crystal, symmetry, method, result
V2O5, No. 62, r2SCAN+rVV10, average QTAIM charge of V 2.30 e; average QTAIM charge of O -0.92 e
KOsONCl5, No. 11, r2SCAN+rVV10, effective valence band density of states (300 K) 7.1e+20 cm⁻³; ΔE to next VB (same spin) 0.00 eV
Nb2RhS6, No. 12, r2SCAN+rVV10, mean Bader basin volume V_Bader of Rh 16.8 Å3; mean Bader basin volume V_Bader of Nb 11.6 Å3; mean Bader basin volume V_Bader of S 22.1 Å3
C17H12BrF5N2, P1, DFT-HSE06, computed smallest valence-to-conduction band separation at the same k-point 4.59 eV; computed band gap in the presence of spin-orbit coupling 4.43 eV; computed minimum vertical band gap in the presence of SOC 4.47 eV
VNi6Sn, P4/mmm, DFT-r2SCAN, D(EF) with spin-orbit interaction 0.60 per eV per atom
CuCo3(PO4)4, Pm, r2SCAN+U, stiffness coefficient c11 90.2 GPa; stiffness coefficient c12 -7.9 GPa; stiffness coefficient c13 21.0 GPa; stiffness coefficient c22 231 GPa; stiffness coefficient c23 -3.5 GPa; stiffness coefficient c33 119 GPa
CsNa2TlI4, No. 10, r2SCAN+rVV10 shifted to the HSE06 gap, refractive index in the long-wavelength limit 1.95; ion-clamped dielectric constant 3.81; real refractive index (589 nm) 2.03; birefringence in the long-wavelength limit 0.063; birefringence at 589 nm 0.078; Abbe number 17
Ca6Ag5Ga, Cmmm, DFT-r2SCAN, partial DOS of Ca 3d states at EF per eV and Ca atom 0.60; partial DOS of Ag 4d states at EF per eV and Ag atom 0.034; partial DOS of Ga 4s states at EF per eV and Ga atom 0.022; partial DOS of Ga 4p states at EF per eV and Ga atom 1.06
Mg3Ga8Al3, No. 71, DFT-r2SCAN, average QTAIM charge of Mg 1.54 e; average QTAIM charge of Ga -0.77 e; average QTAIM charge of Al 0.52 e
Tl2F3, C2/m, DFT-HSE06, computed smallest valence-to-conduction band separation at the same k-point 2.85 eV; computed band gap in the presence of spin-orbit coupling 2.35 eV; computed minimum vertical band gap in the presence of SOC 2.87 eV
K4ScPu3S8, No. 166, r2SCAN+rVV10, computed band gap in the presence of spin-orbit coupling 0.59 eV
LiAg3Pt2O6, No. 12, DFT-r2SCAN, valence-band separation Ev1 − Ev2 0.00 eV